aqueous conversion of [Mn(C6H5N3)(H2O)5]²⁺ (octahedral, sextet, ligand bound by 1 ring N, protonated at ring N) to [Mn(C6H5N3)(H2O)4]²⁺ (trigonal bipyramidal, sextet, ligand bound by 1 ring N, protonated at ring N), balanced by liquid water; ligand, in any protonation state: benzotriazole by ωB97M-V/SMD//B3LYP-D4 with no outer waters (remark: not checked against measurements) => standard Gibbs energy change at 25 °C 18.5 kJ/mol
volume diffusion of C in BCC W by RPBE (remark: the same calculation in r2SCAN missed its lab check) => migration barrier of the interstitial C 1.48 eV
underdense amorphous InGaZnO<sub>4</sub> of density 5.53 g/cm³, Ga atom (bonded to 5 O; to 4 O without the defect; 2.77 Å from the defect) at an O vacancy (charge +2; the missing O was bonded to 2 Ga and 3 Zn; nearest metals Zn at 2.1 Å, Ga at 2.2 Å, Zn at 2.4 Å, Zn at 2.4 Å and Ga at 2.8 Å) by LAK on r2SCAN geometries (remark: such values missed their lab check; a learned potential made the glass; includes a lasting rearrangement of the glass) => quadrupole coupling C_Q of ⁷¹Ga -17.1 MHz
amorphous SiO2 with 4.1 OH per nm², C atom (in C8H25N4Sn; bonded to 3 H and N; one of 8 alike) of reacted Sn(NMe2)4 (turned into C8H25N4Sn (with H from the slab, on O)), coverage 0.69 per nm² by HSE06 ΔSCF on r2SCAN+rVV10 geometries (remark: not checked against measurements; one small patch, and a learned potential made the glass; the surface is metastable, as it has a lower form; other products may be lower) => core-level C 1s binding-energy shift (relative to C bonded to 3 H and N in gaseous Sn(NMe2)4) 0.29 eV
sinoite (Si<sub>2</sub>N<sub>2</sub>O), Ti replacing Si, charge -2, spin 1, about C1 symmetry, nucleus: Ti with 1 O at 1.91 Å and 3 N at 2.05 to 2.08 Å, part of the defect and with the most spin by hybrid DFT (HSE06) (remark: not checked against measurements; this charge is never the stable one; the ground state is unsure) => quadrupole coupling eQVzz/h of ⁴⁷Ti -10.5 MHz, field-gradient asymmetry η 0.72
Zn* on Ru(0001) by optB88-vdW//rev-vdW-DF2 (remark: the same calculation in rev-vdW-DF2 missed its lab check) => adsorption energy (negative if bound) -1.59 eV, formation energy (against Zn(s)) -0.53 eV
In-Ga-Zn oxide (amorphous, 5:1:6 metal atomic ratio), Zn atom (neighbours O at 1.98, 2.07, 2.08 and 2.15 Å; H at 1.75 Å; nearest metal In at 2.97 Å; 1.75 Å from the defect) at an O vacancy holding two H (charge 0; as two H on metals; the missing O was bonded to 2 In and 1 Ga; nearest metals Ga at 1.8 Å, In at 2.1 Å, Zn at 3.0 Å, In at 3.2 Å and Zn at 3.4 Å) by DFT (r2SCAN) (remark: not checked against measurements; a learned potential made the glass; includes a lasting rearrangement of the glass; with the core hole its sign may differ) => initial-state Zn 1s binding-energy shift (relative to its element's mean in the defect-free film) 0.17 eV, initial-state Zn 1s binding-energy shift (relative to the same atom without the defect) -0.06 eV
2H-WSe<sub>2</sub> in #194, Pd interstitial by r2SCAN+rVV10 with HSE06 band edges (remark: a lower state may be missing; a further charge may be stable) => only stable charge 0.00 e
rutile TiO<sub>2</sub> with 6 Ti replaced by Sn in a supercell of 8 formula units, single quasi-random configuration, monoclinic Cm, ideal rutile axes a ≤ b, monodomain at 0 K, cell clamped at its zero-stress dimensions by r2SCAN+rVV10 with PBEsol's Born charges and ε∞ (remark: this method missed its lab check; functionals disagree over twofold along one direction; functionals disagree on whether it's polar; the cell is polar, so this may be a frozen ferroelectric's response; undoped rutile TiO2 comes out much too soft) => mean static permittivity 52.4, static permittivity along a 70.0, static permittivity along b 70.0, static permittivity along c 17.1
CdTe in F-43m, coherent twin boundary on (111), a rotation twin, repeated every 34 Å by TASK on r2SCAN geometries (remark: not checked against measurements) => calculated band gap without the fault 1.985 eV
Al(Me-amd) adsorbed on Al/Sc-terminated Al3Sc(111), Me-amd: N,N'-dimethylacetamidinate by optB88-vdW//rev-vdW-DF2 (remark: the same calculation in rev-vdW-DF2 missed its lab check) => formation energy (against Al(s), CH4(g), NH3(g) and H2(g)) 2.62 eV
In-Ga-Zn oxide (amorphous, 3:2:1 metal atomic ratio), O atom (bonded to 2 In, 1 Ga and 1 Zn at 1.95 to 2.19 Å), quenched structure 2, no defects by LAK on r2SCAN geometries (remark: such values missed their lab check; a learned potential made the glass) => quadrupole coupling C_Q of ¹⁷O 1.64 MHz
gas-phase reaction Sc(iPrCp)3 → Sc(iPrCp)2 + iPrCp by a collision-limit estimate on ωB97M(2)//PBE0-D3(BJ) (remark: not checked against measurements) => log10 of an upper bound on the high-pressure rate constant in s⁻¹ (200 °C) -13.2, log10 of an upper bound on the high-pressure rate constant in s⁻¹ (300 °C) -7.0, log10 of an upper bound on the high-pressure rate constant in s⁻¹ (400 °C) -2.6
CH<sub>3</sub>C adspecies on the Si termination of Mo<sub>5</sub>Si<sub>3</sub>(110) by r2SCAN+rVV10//rev-vdW-DF2 (remark: the same calculation in rev-vdW-DF2 missed its lab check) => formation energy (against CH4(g) and H2(g)) 1.54 eV
Mo(110) with adsorbed CH<sub>2</sub>C(O)O by rev-vdW-DF2 (remark: this method missed its lab check) => formation energy (against CH4(g), H2O(g) and H2(g)) 0.64 eV
vitreous Si<sub>4</sub>O<sub>5</sub>N<sub>2</sub>, one Ne atom, at the minimum-energy site of one simulation cell, centre 2.85 Å from the closest atom of the guest-free glass, closest contact Ne···O = 2.87 Å by rev-vdW-DF2 on r2SCAN+rVV10 geometries (remark: not checked against measurements; a learned potential made the glass) => solution energy (from the free gas, negative if bound) -0.09 eV
layered hexagonal (held flat) AlN with Mg on 8.33% of the cation sites and Ti on 8.33% of the cation sites, stress-free, one quasi-random Al40Mg4Ti4N48 cell by DFT (PBEsol) (remark: not checked against measurements) => energy relative to the wurtzite phase 101.3 meV per formula unit
a-Al<sub>2</sub>O<sub>3</sub> (7.2 OH/nm²), N atom (bonded to 2 C and Si) of intact adsorbed SiH2(NMe2)2, adsorption density 0.90 nm⁻² by r2SCAN+rVV10 (remark: one small patch, and a learned potential made the glass; the surface is metastable, as it has a lower form) => bond length N-C 1.45 Å, bond length N-Si 1.71 Å, height above the adsorbate-free surface's top heavy atom 2.0 Å
a-In-Zn-O (cation ratio In:Zn = 1:2), In atom (neighbours O at 2.09, 2.10, 2.12, 2.15 and 2.20 Å; nearest metal Zn at 2.87 Å; 2.54 Å from the defect) at interstitial H (charge 0; as H on metal; nearest metals Zn at 2.2 Å, In at 2.5 Å, In at 2.6 Å, In at 2.9 Å and Zn at 3.0 Å) by HSE06 on r2SCAN geometries (remark: a learned potential made the glass; the structure isn't a minimum in HSE06; this form is never the stable one in HSE06) => net s spin on the atom (in its PAW sphere) -0.004 electrons, net p spin on the atom (in its PAW sphere) -0.003 electrons, net d spin on the atom (in its PAW sphere) 0.002 electrons
Si in #227, ordered As-for-Si substitution (1 per 8 Si sites), neutral Si<sub>7</sub>As supercell, space group P-43m, (111)[11-2] shear, all other stress components relaxed by RPBE => true shear stress (at 42% shear strain) 6.19 GPa
hexagonal ZnO in #186, prismatic stacking fault (PSF) on the (11-20) plane, R = 1/2[1-101] by PBEsol on r2SCAN geometries (remark: not checked against measurements) => fault energy 487 mJ/m²
F-43m 3C-SiC with Bi impurities filling 3.7% of the C sites (N_Bi = 1.8×10²¹ cm⁻³), periodically repeated neutral dopants, lattice constants fixed at the undoped r2SCAN values, no SOC by DFT (r2SCAN) (remark: the same calculation in HSE06 missed its lab check) => optical effective mass (undoped host with as many electrons in rigid bands) 0.381 m_e, unscreened plasma energy (undoped host with as many electrons in rigid bands) 2.55 eV
single Mn adatom on a free-standing pristine 1T-ZrS<sub>2</sub> monolayer, adsorption site, 48-atom periodic sheet by HSE06+rVV10 on r2SCAN+rVV10 geometries => highest filled level relative to the vacuum (on the atom's side) -5.31 eV, lowest empty level relative to the vacuum (on the atom's side) -4.78 eV
gas-phase dissociative ionization e⁻ + TaCl4(NEtMe) → TaCl3(NEtMe) + Cl⁺ + 2 e⁻ by B2GP-PLYP-D3(BJ)//ωB97X-D3(BJ) (remark: not checked against measurements) => thermochemical threshold energy at 0 K 16.78 eV
Cl substituting for Al at the Σ3 (111)[1-10] symmetric tilt grain boundary in CsCl-type IrAl, one solute atom per 0.62 nm² by DFT (r2SCAN) (remark: not checked against measurements; the fracture surfaces are metastable) => Rice-Wang change in the work of separation per solute atom (negative if embrittling) (solute left where the cleavage finds it) -3.07 eV, change in the work of separation per area (solute left where the cleavage finds it) -0.79 J/m², free-surface segregation energy from a substitutional site in bulk IrAl (negative if bound) (solute left where the cleavage finds it) -5.20 eV
In-Ga-Zn oxide (amorphous, 5:1:3 metal atomic ratio), O atom (bonded to 2 In and 1 Ga; 3.67 Å from the defect) at interstitial H (charge +1; as a hydroxyl; nearest metals Zn at 2.4 Å, In at 2.5 Å, In at 2.8 Å, In at 3.0 Å and In at 3.1 Å) by HSE06 on r2SCAN geometries (remark: such values missed their lab check; a learned potential made the glass) => quadrupole coupling C_Q of ¹⁷O 5.69 MHz
beta-Ga2O3 in C2/m, Co on Ga's site, octahedral Ga site, neutral by hybrid DFT (HSE06) => distance from Co to O (the 3 nearest O) 1.92 Å, stretching force constant between Co and O (the 3 nearest O) 6.5 eV/Å², distance from Co to O (the 4th nearest O) 1.92 Å, stretching force constant between Co and O (the 4th nearest O) 6.0 eV/Å², distance from Co to O (the 5th to 6th nearest O) 1.97 Å, stretching force constant between Co and O (the 5th to 6th nearest O) 3.7 eV/Å²
near-interfacial O_i defect in an a-Al<sub>2</sub>O<sub>3</sub>/a-InGa<sub>3</sub>Zn<sub>2</sub>O<sub>8</sub> stack, z = 2.9 Å into a-Al<sub>2</sub>O<sub>3</sub> (z = 0 at interface 2), nearest bonded atoms 4 Al at q = +2 and 3 Al at q = -2 by hybrid DFT (HSE06) (remark: one site in one model; a metastable level; the glass itself may hold the carrier; this method missed its lab check) => transition level above valence band of amorphous InGa3Zn2O8 (+1/0) 0.48 eV, transition level below conduction band of amorphous InGa3Zn2O8 (+1/0) 2.38 eV, transition level above valence band of amorphous Al2O3 (+1/0) 0.16 eV, transition level below conduction band of amorphous Al2O3 (+1/0) 5.28 eV, transition level above valence band of amorphous InGa3Zn2O8 (0/-1) 2.09 eV, transition level below conduction band of amorphous InGa3Zn2O8 (0/-1) 0.77 eV
cubic In<sub>3</sub>AlAs<sub>4</sub> in #215, Ti replacing Al, alloy with ordered site occupancies by hybrid DFT (HSE06) (remark: this method missed its lab check on levels) => emission width at 300 K (electron capture at charge +1) 0.22 eV
polar orthorhombic (Pca21) ZrO2 with La on 6.25% of the cation sites and Nb on 6.25% of the cation sites, stress-free, one quasi-random Zr28La2Nb2O64 cell, uniform polarization reversal with oxygen crossing the cation planes, through Pbcm by DFT (PBEsol) (remark: the same calculation in r2SCAN+rVV10 missed its lab check; real films switch at far lower fields) => intrinsic coercive field from the path's steepest slope (forward) 14.0 MV/cm, intrinsic coercive field from the path's steepest slope (backward) 13.6 MV/cm
all-amorphous HfO<sub>2</sub>-on-Al<sub>2</sub>O<sub>3</sub> stack, O atom (bonded to 3 Hf at 1.97 to 2.17 Å; 2.1 Å from the defect's centre; 2.2 Å into the amorphous HfO2 from the interface) at an O vacancy (charge 0; 4.1 Å into the amorphous HfO2 from the interface) in a stack by HSE06 ΔSCF (remark: atoms' shifts narrowly missed their lab check; one small model of the interface) => core-level O 1s binding-energy shift (relative to the same atom without the defect) 0.09 eV
the gas-phase dissociative ionization e⁻ + In(O)Me → InMe + O⁺ + 2 e⁻ by r2SCAN-D4//ωB97X-D3(BJ) (remark: not checked against measurements) => thermochemical threshold energy at 0 K 17.30 eV